| Formula | Case | Method | Remark | Result |
|---|---|---|---|---|
| the aqueous cleavage of the Si-N bond of Si(NH2)F2-NH2 (a cluster model of silicon nitride) by water (helped by H3PO4) | 3 further explicit waters, etchant at 1 mol/L, associative path | PBE0-D3(BJ)/SMD//B3LYP-D4 | this method missed its lab check | Gibbs energy of the reactant complex relative to the separated reactants (25 °C) 12.5 kJ/mol; Gibbs energy of the first transition state relative to the separated reactants (Si-O forms and H transfer, 25 °C) 20.6 kJ/mol; Gibbs energy of the first intermediate relative to the separated reactants (adduct, 25 °C) -20.1 kJ/mol; Gibbs energy of the second transition state relative to the separated reactants (H transfer, 25 °C) -19.9 kJ/mol; Gibbs energy of the second intermediate relative to the separated reactants (adduct, 25 °C) -57.8 kJ/mol; Gibbs energy of the third transition state relative to the separated reactants (Si-O forms, 25 °C) -32.8 kJ/mol |
| cleavage of the Ga–O bond by HCl in water for the GaF2(H2O)-OGa(OH)2(H2O) cluster model of Ga2O3 | 3 further explicit waters, etchant at 1 mol/L, its parts already together, a path on which the metal first binds the new group | r2SCAN-D4/SMD//B3LYP-D4 | this method missed its lab check; includes the metal's uptake of water; the metal may hold too few waters; forms with a further bridge, which can be much lower, were left out | Gibbs energy of the reactant complex relative to the separated reactants (25 °C) -47.5 kJ/mol; Gibbs energy of the first transition state relative to the separated reactants (Ga-Cl forms, 25 °C) -10.9 kJ/mol; Gibbs energy of the intermediate relative to the separated reactants (with the bond whole and a new group other than water on the metal, 25 °C) -49.9 kJ/mol; Gibbs energy of the second transition state relative to the separated reactants (Ga-O breaks, 25 °C) -22.4 kJ/mol; Gibbs energy of the product complex relative to the separated reactants (25 °C) -38.9 kJ/mol |
| Si–Cl cleavage through HF-assisted water attack on SiH3-Cl in aqueous solution | 3 further explicit waters, etchant at 1 mol/L, associative path | ωB97M-V/SMD//B3LYP-D4 | this method missed its lab check | Gibbs energy of the reactant complex relative to the separated reactants (25 °C) 24.1 kJ/mol; Gibbs energy of the intermediate relative to the separated reactants (adduct, 25 °C) 23.6 kJ/mol; Gibbs energy of the second transition state relative to the separated reactants (Si-Cl breaks and 4 H transfers, 25 °C) 32.5 kJ/mol; Gibbs energy of the product complex relative to the separated reactants (25 °C) 6.4 kJ/mol |
| cleavage of the Si–F bond in the SiH(SiH3)2–F cluster model of halogen-etched silicon by OH⁻ in aqueous solution | 3 further explicit waters, etchant at 1 mol/L, associative path | r2SCAN-D4/SMD//B3LYP-D4 | this method missed its lab check | Gibbs energy of the reactant complex relative to the separated reactants (25 °C) 33.5 kJ/mol; Gibbs energy of the intermediate relative to the separated reactants (adduct, 25 °C) -13.8 kJ/mol; Gibbs energy of the second transition state relative to the separated reactants (Si-F breaks, 25 °C) -8.0 kJ/mol; Gibbs energy of the product complex relative to the separated reactants (25 °C) -34.3 kJ/mol |
| aqueous cleavage of the Ge-H bond of GeH(GeH3)2-H (a cluster model of germanium) by HF with HCl | 3 further explicit waters, etchant at 1 mol/L, its parts already together, direct path with no adduct | ωB97M-V/SMD//B3LYP-D4 | this method missed its lab check | Gibbs energy of the reactant complex relative to the separated reactants (25 °C) 31.8 kJ/mol; Gibbs energy of the transition state relative to the separated reactants (Ge-F forms, Ge-H breaks and 3 H transfers, 25 °C) 120.6 kJ/mol; Gibbs energy of the product complex relative to the separated reactants (25 °C) 13.6 kJ/mol |
| aqueous cleavage of the Si-N bond of Si(OPO(OH)2)(OH)2-NHSiH3 (a cluster model of nitride in phosphoric acid) by HF with H3O⁺ | 3 further explicit waters, etchant at 1 mol/L, its parts already together, associative path | PBE0-D3(BJ)/SMD//B3LYP-D4 | this method missed its lab check | Gibbs energy of the reactant complex relative to the separated reactants (25 °C) -7.7 kJ/mol; Gibbs energy of the first transition state relative to the separated reactants (Si-F forms and H transfer, 25 °C) 4.4 kJ/mol; Gibbs energy of the intermediate relative to the separated reactants (adduct, 25 °C) -44.0 kJ/mol; Gibbs energy of the second transition state relative to the separated reactants (Si-N breaks, 25 °C) -26.4 kJ/mol; Gibbs energy of the product complex relative to the separated reactants (25 °C) -92.1 kJ/mol |
| the aqueous oxidation of the Si-H bond of Si(SiH3)3-H (a cluster model of silicon) by H2SO5 | 3 further explicit waters, etchant at 1 mol/L, its parts already together, one-step oxidation | ωB97M-V/C-PCM//B3LYP-D4 | this method missed its lab check | Gibbs energy of the reactant complex relative to the separated reactants (25 °C) 40.7 kJ/mol; Gibbs energy of the product complex relative to the separated reactants (25 °C) -391.6 kJ/mol |
| breaking of the Ge-O bond in a cluster model of GeO2, Ge(OH)2F-OGe(OH)3, by aqueous H2O2 along a pathway that preserves the latter's O-O bond | 3 further explicit waters, etchant at 1 mol/L, associative path | PBE0-D3(BJ)/SMD//B3LYP-D4 | this method missed its lab check | Gibbs energy of the reactant complex relative to the separated reactants (25 °C) 6.4 kJ/mol; Gibbs energy of the first transition state relative to the separated reactants (Ge-O forms and H transfer, 25 °C) 25.3 kJ/mol; Gibbs energy of the first intermediate relative to the separated reactants (adduct, 25 °C) 21.1 kJ/mol; Gibbs energy of the second transition state relative to the separated reactants (H transfer, 25 °C) 29.7 kJ/mol; Gibbs energy of the second intermediate relative to the separated reactants (adduct, 25 °C) 32.8 kJ/mol; Gibbs energy of the third transition state relative to the separated reactants (Ge-O breaks, 25 °C) 39.9 kJ/mol |
| the aqueous cleavage of the Si-N bond of Si(NHSiH3)2(OH)-NHSiH3 (a cluster model of silicon nitride) by H3PO4 with H3O⁺ | 3 further explicit waters, etchant at 1 mol/L, its parts already together, associative path | ωB97M-V/C-PCM//B3LYP-D4 | this method missed its lab check | Gibbs energy of the reactant complex relative to the separated reactants (25 °C) 15.9 kJ/mol; Gibbs energy of the first transition state relative to the separated reactants (Si-O forms, 25 °C) 47.3 kJ/mol; Gibbs energy of the first intermediate relative to the separated reactants (adduct, 25 °C) 17.3 kJ/mol; Gibbs energy of the second intermediate relative to the separated reactants (adduct, 25 °C) 9.4 kJ/mol; Gibbs energy of the second transition state relative to the separated reactants (H transfer, 25 °C) 0.7 kJ/mol; Gibbs energy of the third intermediate relative to the separated reactants (adduct, 25 °C) -7.8 kJ/mol |
| Hf–N bond breaking by OH⁻(aq) in the Hf(OH)3-NH2 cluster model of an oxidized Hf nitride surface | 3 further explicit waters, etchant at 1 mol/L, hydrolysis | PBE0-D3(BJ)/SMD//B3LYP-D4 | this method missed its lab check; includes the metal's uptake of water; the metal may hold too few waters | Gibbs energy of the reactant complex relative to the separated reactants (25 °C) -134.5 kJ/mol; Gibbs energy of the transition state relative to the separated reactants (Hf-N breaks, 25 °C) -90.5 kJ/mol; Gibbs energy of the product complex relative to the separated reactants (25 °C) -120.2 kJ/mol |
| aqueous cleavage of the Hf-O bond of Hf(OH)3-OZr(OH)3 (a cluster model of doped or mixed HfO2) by OH⁻ | 3 further explicit waters, etchant at 1 mol/L, hydrolysis | PBE0-D3(BJ)/SMD//B3LYP-D4 | this method missed its lab check; includes the metal's uptake of water; the metal may hold too few waters; forms with a further bridge, which can be much lower, were left out | Gibbs energy of the reactant complex relative to the separated reactants (25 °C) -82.0 kJ/mol; Gibbs energy of the transition state relative to the separated reactants (Hf-O breaks, 25 °C) -37.4 kJ/mol; Gibbs energy of the product complex relative to the separated reactants (25 °C) -60.4 kJ/mol |
| cleavage of the Ga–O bond by H2SO4 in water for the Ga(OH)2(H2O)-OGa(OH)2(H2O) cluster model of Ga2O3 | 3 further explicit waters, etchant at 1 mol/L, its parts already together, a path on which the metal first binds the new group | ωB97M-V/SMD//B3LYP-D4 | this method missed its lab check; includes the metal's uptake of water; the metal may hold too few waters; forms with a further bridge, which can be much lower, were left out | Gibbs energy of the reactant complex relative to the separated reactants (25 °C) -38.9 kJ/mol; Gibbs energy of the first transition state relative to the separated reactants (Ga-O forms, 25 °C) -21.2 kJ/mol; Gibbs energy of the intermediate relative to the separated reactants (with the bond whole and a new group other than water on the metal, 25 °C) -71.3 kJ/mol; Gibbs energy of the second transition state relative to the separated reactants (Ga-O breaks, 25 °C) -14.6 kJ/mol; Gibbs energy of the product complex relative to the separated reactants (25 °C) -43.4 kJ/mol |
| GeH2(SiH3)-SiH3 + OH⁻ + N(CH3)4⁺ reaction (aqueous, Ge-Si cleavage, SiGe cluster model) | 3 further explicit waters, etchant at 1 mol/L, its parts already together, direct path with no adduct | r2SCAN-D4/SMD//B3LYP-D4 | this method missed its lab check | Gibbs energy of the reactant complex relative to the separated reactants (25 °C) 26.7 kJ/mol; Gibbs energy of the intermediate relative to the separated reactants (with the bond broken and a new group on the center, 25 °C) 107.3 kJ/mol; Gibbs energy of the second transition state relative to the separated reactants (H transfer, 25 °C) 105.9 kJ/mol; Gibbs energy of the product complex relative to the separated reactants (25 °C) 21.0 kJ/mol |
| aqueous cleavage of the Al-O bond of Al(OH)2(H2O)-OSi(OH)3 (a cluster model of a silicate of Al) by oxalic acid | 3 further explicit waters, etchant at 1 mol/L, a path on which the metal first binds the new group | LC-ωPBE-D3(BJ)/SMD//B3LYP-D4 | this method missed its lab check; includes the metal's uptake of water; the metal may hold too few waters; forms with a further bridge, which can be much lower, were left out | Gibbs energy of the reactant complex relative to the separated reactants (25 °C) -13.0 kJ/mol; Gibbs energy of the first transition state relative to the separated reactants (Al-O forms, 25 °C) 9.4 kJ/mol; Gibbs energy of the first intermediate relative to the separated reactants (with the bond whole and a new group other than water on the metal, 25 °C) -46.2 kJ/mol; Gibbs energy of the second transition state relative to the separated reactants (Al-O forms, 25 °C) -20.3 kJ/mol; Gibbs energy of the second intermediate relative to the separated reactants (with the bond whole and a new group other than water on the metal, 25 °C) -92.7 kJ/mol; Gibbs energy of the third transition state relative to the separated reactants (H transfer, 25 °C) -51.9 kJ/mol |
| H3O⁺-mediated Ga–O bond hydrolysis in GaF2(H2O)–OGa(OH)2(H2O) (Ga2O3 cluster model) in aqueous solution | 3 further explicit waters, etchant at 1 mol/L, hydrolysis | LC-ωPBE-D3(BJ)/SMD//B3LYP-D4 | this method missed its lab check; includes the metal's uptake of water; the metal may hold too few waters; forms with a further bridge, which can be much lower, were left out | Gibbs energy of the reactant complex relative to the separated reactants (25 °C) -14.9 kJ/mol; Gibbs energy of the transition state relative to the separated reactants (Ga-O breaks, 25 °C) 21.8 kJ/mol; Gibbs energy of the product complex relative to the separated reactants (25 °C) 5.4 kJ/mol |
| Si-Si cleavage reaction between F⁻(aq) and the Si(SiH3)2(OH)-SiH3 cluster model of silicon | no further explicit waters, etchant at 1 mol/L, associative path | DLPNO-CCSD(T)/CBS//B3LYP-D4 plus ωB97M-V/SMD solvation | this method missed its lab check; with so few waters the separated reactants lie too high, so the etchant seems too reactive | Gibbs energy of the reactant complex relative to the separated reactants (25 °C) -38.4 kJ/mol; Gibbs energy of the first transition state relative to the separated reactants (Si-F forms, 25 °C) -11.1 kJ/mol; Gibbs energy of the first intermediate relative to the separated reactants (adduct, 25 °C) -42.7 kJ/mol; Gibbs energy of the second transition state relative to the separated reactants (Si-Si breaks, 25 °C) -16.0 kJ/mol; Gibbs energy of the second intermediate relative to the separated reactants (with the bond broken and a new group on the center, 25 °C) -26.2 kJ/mol; Gibbs energy of the third transition state relative to the separated reactants (H transfer, 25 °C) -23.4 kJ/mol |
| Si–Cl bond rupture by F⁻(aq) in the post-halogen-etch silicon model cluster Si(SiH3)3–Cl | no further explicit waters, etchant at 1 mol/L, direct path with no adduct | LC-ωPBE-D3(BJ)/SMD//B3LYP-D4 | this method missed its lab check; with so few waters the separated reactants lie too high, so the etchant seems too reactive | Gibbs energy of the reactant complex relative to the separated reactants (25 °C) 17.7 kJ/mol; Gibbs energy of the product complex relative to the separated reactants (25 °C) -91.4 kJ/mol |
| the aqueous cleavage of the Si-N bond of Si(OPO(OH)2)(OH)2-NHSiH3 (a cluster model of nitride in phosphoric acid) by water | 3 further explicit waters, in pure water, associative path | PBE0-D3(BJ)/SMD//B3LYP-D4 | this method missed its lab check | Gibbs energy of the reactant complex relative to the separated reactants (25 °C) -34.1 kJ/mol; Gibbs energy of the first transition state relative to the separated reactants (Si-O forms, 25 °C) 6.2 kJ/mol; Gibbs energy of the first intermediate relative to the separated reactants (adduct, 25 °C) -1.2 kJ/mol; Gibbs energy of the second intermediate relative to the separated reactants (adduct, 25 °C) -31.4 kJ/mol; Gibbs energy of the third transition state relative to the separated reactants (Si-N breaks, 25 °C) -12.4 kJ/mol; Gibbs energy of the product complex relative to the separated reactants (25 °C) -69.8 kJ/mol |
| the aqueous cleavage of the Si-N bond of Si(CH3)2(NH2)-NHSiH3 (a cluster model of SiCN) by acid hydrolysis with H3O⁺ | 3 further explicit waters, etchant at 1 mol/L, associative path | PBE0-D3(BJ)/SMD//B3LYP-D4 | this method missed its lab check | Gibbs energy of the reactant complex relative to the separated reactants (25 °C) -30.3 kJ/mol; Gibbs energy of the first transition state relative to the separated reactants (Si-O forms and 2 H transfers, 25 °C) 17.4 kJ/mol; Gibbs energy of the first intermediate relative to the separated reactants (adduct, 25 °C) 8.4 kJ/mol; Gibbs energy of the second transition state relative to the separated reactants (H transfer, 25 °C) 9.3 kJ/mol; Gibbs energy of the second intermediate relative to the separated reactants (adduct, 25 °C) -39.3 kJ/mol; Gibbs energy of the third transition state relative to the separated reactants (Si-N breaks, 25 °C) -26.8 kJ/mol |
| aqueous Si-N bond scission in Si(NHSiH3)2(NH2)-NH2 (a cluster representing silicon nitride) by HF in the presence of H3O⁺ | 3 further explicit waters, etchant at 1 mol/L, its parts already together, associative path | LC-ωPBE-D3(BJ)/SMD//B3LYP-D4 | this method missed its lab check | Gibbs energy of the reactant complex relative to the separated reactants (25 °C) -32.1 kJ/mol; Gibbs energy of the first transition state relative to the separated reactants (Si-F forms and 2 H transfers, 25 °C) -15.8 kJ/mol; Gibbs energy of the first intermediate relative to the separated reactants (adduct, 25 °C) -58.4 kJ/mol; Gibbs energy of the second intermediate relative to the separated reactants (adduct, 25 °C) -101.9 kJ/mol; Gibbs energy of the product complex relative to the separated reactants (25 °C) -150.3 kJ/mol |
| hydrolytic Si–N scission mediated by aqueous H2SO4 in a SiF3-NHSiH3 cluster representing silicon nitride | 3 further explicit waters, etchant at 1 mol/L, its parts already together, associative path | ωB97M-V/C-PCM//B3LYP-D4 | this method missed its lab check | Gibbs energy of the reactant complex relative to the separated reactants (25 °C) 22.8 kJ/mol; Gibbs energy of the first transition state relative to the separated reactants (Si-O forms, 25 °C) 46.8 kJ/mol; Gibbs energy of the first intermediate relative to the separated reactants (adduct, 25 °C) 27.9 kJ/mol; Gibbs energy of the second transition state relative to the separated reactants (H transfer, 25 °C) 28.1 kJ/mol; Gibbs energy of the second intermediate relative to the separated reactants (adduct, 25 °C) 14.6 kJ/mol; Gibbs energy of the third transition state relative to the separated reactants (Si-O forms, 25 °C) 20.2 kJ/mol |
| the aqueous cleavage of the Si-N bond of Si(NH2)2F-NHSiH3 (a cluster model of silicon nitride) by OH⁻ | no further explicit waters, etchant at 1 mol/L, associative path | PBE0-D3(BJ)/SMD//B3LYP-D4 | this method missed its lab check; with so few waters the separated reactants lie too high, so the etchant seems too reactive | Gibbs energy of the reactant complex relative to the separated reactants (25 °C) -2.8 kJ/mol; Gibbs energy of the first transition state relative to the separated reactants (Si-O forms, 25 °C) 36.3 kJ/mol; Gibbs energy of the intermediate relative to the separated reactants (adduct, 25 °C) -38.8 kJ/mol; Gibbs energy of the second transition state relative to the separated reactants (Si-N breaks and H transfer, 25 °C) 26.7 kJ/mol; Gibbs energy of the product complex relative to the separated reactants (25 °C) -53.2 kJ/mol |
| H3O⁺-mediated Si–O bond hydrolysis in Si(OH)2F–OSiH3 (SiO2 cluster model) in aqueous solution | 3 further explicit waters, etchant at 1 mol/L, associative path | LC-ωPBE-D3(BJ)/SMD//B3LYP-D4 | this method missed its lab check; probably too high, as the hydronium must stay beside the bond | Gibbs energy of the reactant complex relative to the separated reactants (25 °C) 33.2 kJ/mol; Gibbs energy of the first intermediate relative to the separated reactants (adduct, 25 °C) 61.0 kJ/mol; Gibbs energy of the second transition state relative to the separated reactants (2 H transfers, 25 °C) 82.8 kJ/mol; Gibbs energy of the second intermediate relative to the separated reactants (adduct, 25 °C) 76.0 kJ/mol; Gibbs energy of the third transition state relative to the separated reactants (Si-O breaks, 25 °C) 84.4 kJ/mol; Gibbs energy of the product complex relative to the separated reactants (25 °C) 58.0 kJ/mol |
| the aqueous cleavage of the Sn-O bond of Sn(OH)3-OSn(OH)3 (a cluster model of SnO2) by acetic acid | 3 further explicit waters, etchant at 1 mol/L, a path on which the metal first binds the new group | ωB97M-V/SMD//B3LYP-D4 | this method missed its lab check; includes the metal's uptake of water; the metal may hold too few waters; forms with a further bridge, which can be much lower, were left out | Gibbs energy of the reactant complex relative to the separated reactants (25 °C) -47.0 kJ/mol; Gibbs energy of the first transition state relative to the separated reactants (Sn-O forms, 25 °C) -35.2 kJ/mol; Gibbs energy of the intermediate relative to the separated reactants (with the bond whole and a new group other than water on the metal, 25 °C) -90.2 kJ/mol; Gibbs energy of the second transition state relative to the separated reactants (Sn-O forms and Sn-O breaks, 25 °C) -40.8 kJ/mol; Gibbs energy of the product complex relative to the separated reactants (25 °C) -66.2 kJ/mol |